Simulation summary

K3NaFe2O8 in P-3m1 / r2SCAN+U / number of electrons in occupied 3p states per K atom: 6.0 / potassium 3p band centre (filled states only, valence band top at zero): -11.52 eV / number of electrons in occupied 3d states per Fe atom: 5.7 / iron 3d band centre (filled states only, valence band top at zero): -4.88 eV / number of electrons in occupied 2p states per O atom: 4.8 / oxygen 2p band centre (filled states only, valence band top at zero): -2.24 eV
SrCu2Sb2O4Se2 in I4/mmm / r2SCAN+rVV10 / number of electrons in occupied 3d states per Cu atom: 9.6 / occupied Cu 3d band center relative to the Fermi level: -2.73 eV / number of electrons in occupied 5s states per Sb atom: 1.5 / occupied Sb 5s band center relative to the Fermi level: -6.70 eV / number of electrons in occupied 5p states per Sb atom: 1.6 / occupied Sb 5p band center relative to the Fermi level: -3.84 eV